{"formula": "ruthenium", "sg": "Fm3̄m, No. 225", "case": "Ru-site Sn at the (111) ISF", "xc": "r2SCAN (VASP)", "remark": "this method missed its lab check; the reference site may not be converged", "change in the fault energy per 1% of sites (estimated for a dilute random solution) [mJ/m²]": 35.8}
{"formula": "reactant-side complex on the gas-phase pathway from MoCl₅ + Si(NH₂)(OSiH₃)₃ to Mo(NHSi(OSiH₃)₃)Cl₄ + HCl", "case": "doublet; second reactant: a molecular model of an amino group on oxide; surface modeled: silicon oxynitride", "xc": "ωB97X-D3(BJ)", "Mo-Cl distance (bond that the reaction breaks) [Å]": 2.26, "Mo-Cl Mayer bond order (bond that the reaction breaks)": 1.15, "H-N distance (bond that the reaction breaks) [Å]": 1.02, "H-N Mayer bond order (bond that the reaction breaks)": 0.91, "Mo-N distance (bond that the reaction forms) [Å]": 2.27, "Mo-N Mayer bond order (bond that the reaction forms)": 0.48}
{"formula": "(2×1)-reconstructed Si(100) carrying one Cl on every dimer atom", "case": "etch step (*Si)SiCl3 → *SiCl + SiCl2(g) (SiCl2 leaving; once the site has reacted with 2 HCl), in-plane supercell area: 1.18 nm2", "xc": "rev-vdW-DF2//r2SCAN+rVV10", "remark": "r2SCAN+rVV10 missed its lab check on barriers; includes the strain of a crowded layer", "activation barrier [eV]": 1.44, "reverse barrier (from the adsorbed products) [eV]": 0.74}
{"formula": "gaseous ScMe2", "case": "name: dimethylscandium", "xc": "B2GP-PLYP-D3(BJ)//ωB97X-D3(BJ)", "remark": "not checked against measurements", "vertical ionization energy [eV]": 6.17, "adiabatic ionization energy [eV]": 6.06, "vertical electron affinity [eV]": 0.72, "adiabatic electron affinity [eV]": 0.78, "anion vertical detachment energy [eV]": 0.78}
{"formula": "Si-O hydrolysis aided by H₂PO₄⁻ (aqueous, SiO₂ modeled as the cluster Si(OSiH₃)₂(OH)-OSiH₃)", "case": "with 3 extra explicit water molecules and 1 M etchant, via an associative route other than the lowest route identified", "xc": "PBE0-D3(BJ)/SMD//B3LYP-D4", "remark": "this method missed its lab check", "Gibbs energy barrier at 25 °C (largest rise from the reactants or any minimum reached first) [kJ/mol]": 62.2}
{"formula": "fluorinated monoclinic ZrO₂(1̄11) (restructured, F-bearing) after a surface uptake of 1.5 HF nm⁻²", "case": "removal of one surface atom as H2O(g), in-plane supercell area: 1.33 nm2", "xc": "RPBE//r2SCAN+rVV10", "remark": "not checked against measurements; an upper bound", "removal energy (at the easiest site found, with any ligands taken from the surface) [eV]": 0.87}
{"formula": "Hf(NEtMe)4 adsorbed on hydroxylated monoclinic HfO2(-111), with 2.3 terminal OH and 2.3 bridging OH per nm²", "case": "coverage 0.76 per nm², intact", "xc": "HSE06-D3//r2SCAN+rVV10", "remark": "not checked against measurements", "adsorption energy (negative if bound) [eV]": -2.58}
{"formula": "bare TiN(100)", "case": "reaction [C4H4N]* + Ru(tmm)(CO)3 → [C4H4N]Ru(tmm)(CO)2* + CO (Ru(tmm)(CO)3 = tricarbonyl(trimethylenemethane)ruthenium) at a full inhibitor layer of pyrrole (bound by pyrrole → C4H4N* + ½ H2; 3.9 per nm²), 1.78 nm² cell, gas at 10 Pa", "xc": "transition-state theory on rev-vdW-DF2//r2SCAN+rVV10", "remark": "not checked against measurements; a higher saddle may lie on the way; from a constrained structure, not a true saddle; with estimated vibrations", "log10 of the reaction probability per collision (250 °C)": -23.5}